mTASK gives InGaO3 [No. 169] ([0001] axis strained uniaxially by -3%) a calculated smallest direct gap of 4.029 eV. In experiments on unstrained InGaO3 (β-Ga2O3 type, C2/m), the band gap is 3.3 eV (approximate).

evGW0@r2SCAN gives MgTiF6 [R-3] a calculated smallest direct gap of 10.04 eV.

GLLB-SC predicts that Cl [Cmce] has a calculated smallest direct gap of 4.241 eV.

vdW-DF-cx gives NaSbV4O12 [No. 2] (+2% (001) biaxial strain) a calculated smallest direct gap of 1.675 eV.

DD-r2SCANH gives Cs2SiH6 [No. 225] a calculated smallest direct gap of 5.098 eV.

M06-SX gives MgIn2GeN4 [No. 121] a calculated smallest direct gap of 2.333 eV.

MN15 predicts that CaBi2O6 [No. 162] (-0.5% (10-10) biaxial strain) has a calculated smallest direct gap of 4.715 eV.

HSE06+D3(BJ) predicts that C2N2Se3 [No. 62] (at a pressure of 3 GPa) has a calculated smallest direct gap of 2.775 eV.

DFT-HSE06 gives CSe2 [No. 64] a calculated smallest direct gap of 2.805 eV and a median energy of the optical transitions of 4.296 eV.

TASK gives SnAt2 [R-3m] (on the lattice of PbAt2) a calculated smallest direct gap of 2.146 eV.

DFT-HSE06 predicts that BaCuPS4 [No. 82] has a calculated smallest direct gap of 3.490 eV.

DFT-r2SCAN predicts that 2H-BaNiO3 [No. 194] (-1% (0001) biaxial strain) has a calculated smallest direct gap of 1.633 eV.